DFT results

ReNbNa2O6 (P21/c) by r2SCAN meta-GGA → states at the Fermi level per eV per atom of its element (Nb 4d) 0.19, states at the Fermi level per eV per atom of its element (Re 5d) 1.09, states at the Fermi level per eV per atom of its element (O 2p) 0.11
Zn2Ni3Ba (P6/mmm) by r2SCAN meta-GGA → states at the Fermi level per eV per atom of its element (Ba 5d) 0.34, states at the Fermi level per eV per atom of its element (Ni 3d) 0.37, states at the Fermi level per eV per atom of its element (Zn 3d) 0.008
In2Zn9Sr3 (Immm) by r2SCAN meta-GGA → states at the Fermi level per eV per atom of its element (Sr 4d) 0.76, states at the Fermi level per eV per atom of its element (Zn 3d) 0.008, states at the Fermi level per eV per atom of its element (In 5s) 0.060, states at the Fermi level per eV per atom of its element (In 5p) 0.54
ZrPuRb2Se4 (P2/m) by r2SCAN+rVV10 → states at the Fermi level per eV per atom of its element (Pu 6d) 0.22, states at the Fermi level per eV per atom of its element (Pu 5f) 1.68, states at the Fermi level per eV per atom of its element (Zr 4d) 1.18, states at the Fermi level per eV per atom of its element (Se 4p) 0.053
Al4PtMg (Cmcm) by r2SCAN meta-GGA → states at the Fermi level per eV per atom of its element (Pt 5d) 0.13, states at the Fermi level per eV per atom of its element (Al 3p) 0.28
CdPt2Sr2 (Immm) by r2SCAN meta-GGA → states at the Fermi level per eV per atom of its element (Sr 4d) 0.44, states at the Fermi level per eV per atom of its element (Pt 5d) 0.20, states at the Fermi level per eV per atom of its element (Cd 4d) 0.011
RhZnMgO4 (Imma) by r2SCAN meta-GGA → states at the Fermi level per eV per atom of its element (Zn 3d) 0.012, states at the Fermi level per eV per atom of its element (Rh 4d) 0.54, states at the Fermi level per eV per atom of its element (O 2p) 0.088
Sn2GaPt9 (P4/mmm) by r2SCAN meta-GGA → states at the Fermi level per eV per atom of its element (Pt 5d) 0.53, states at the Fermi level per eV per atom of its element (Ga 4s) 0.001, states at the Fermi level per eV per atom of its element (Ga 4p) 0.018, states at the Fermi level per eV per atom of its element (Sn 5s) 0.00, states at the Fermi level per eV per atom of its element (Sn 5p) 0.025
TaFeB4 (P6/mmm) by r2SCAN meta-GGA → states at the Fermi level per eV per atom of its element (Ta 5d) 0.28, states at the Fermi level per eV per atom of its element (Fe 3d) 0.68, states at the Fermi level per eV per atom of its element (B 2p) 0.049
Sn2In6Pd (Amm2) by r2SCAN meta-GGA → states at the Fermi level per eV per atom of its element (Pd 4d) 0.18, states at the Fermi level per eV per atom of its element (In 5s) 0.14, states at the Fermi level per eV per atom of its element (In 5p) 0.29, states at the Fermi level per eV per atom of its element (Sn 5s) 0.077, states at the Fermi level per eV per atom of its element (Sn 5p) 0.42
InNbSb (Fddd) by r2SCAN meta-GGA → states at the Fermi level per eV per atom of its element (Nb 4d) 0.86, states at the Fermi level per eV per atom of its element (In 5s) 0.014, states at the Fermi level per eV per atom of its element (In 5p) 0.30, states at the Fermi level per eV per atom of its element (Sb 5s) 0.021, states at the Fermi level per eV per atom of its element (Sb 5p) 0.20
Bi4Ba8O3 (I4/mmm) by r2SCAN+rVV10 → states at the Fermi level per eV per atom of its element (Ba 5d) 0.24, states at the Fermi level per eV per atom of its element (Bi 6s) 0.004, states at the Fermi level per eV per atom of its element (Bi 6p) 1.79, states at the Fermi level per eV per atom of its element (O 2p) 0.18
Sr3RhGa3 (C2/m) by r2SCAN meta-GGA → states at the Fermi level per eV per atom of its element (Sr 4d) 0.54, states at the Fermi level per eV per atom of its element (Rh 4d) 0.52, states at the Fermi level per eV per atom of its element (Ga 4s) 0.037, states at the Fermi level per eV per atom of its element (Ga 4p) 0.83
Mo6W3NbTa2 (Immm) by r2SCAN meta-GGA → states at the Fermi level per eV per atom of its element (Ta 5d) 0.24, states at the Fermi level per eV per atom of its element (Nb 4d) 0.25, states at the Fermi level per eV per atom of its element (W 5d) 0.33, states at the Fermi level per eV per atom of its element (Mo 4d) 0.48
Zn2RuZr3 (P-3m1) by r2SCAN meta-GGA → states at the Fermi level per eV per atom of its element (Zr 4d) 0.54, states at the Fermi level per eV per atom of its element (Ru 4d) 0.17, states at the Fermi level per eV per atom of its element (Zn 3d) 0.009
CuIrZr (Cmcm) by r2SCAN meta-GGA → states at the Fermi level per eV per atom of its element (Zr 4d) 0.87, states at the Fermi level per eV per atom of its element (Ir 5d) 0.24, states at the Fermi level per eV per atom of its element (Cu 3d) 0.17